Simulation summary

At the HSE06 level, orthorhombic MnFe₃PtNi₃ (Imm2) shows a density of states within about 0.2 eV of the Fermi energy of 0.317 states/eV per atom, a spin polarisation of the electronic states near the Fermi level of -34.42 % and a maximum site-projected spin moment of 3.977 Bohr magnetons.

At the rVV10 level, a 2D form of triclinic SrInBF₆ (P1) (layer count 1) (remark: doubtful) shows a hole conductivity effective mass (directional harmonic mean) of 1.793 m_e.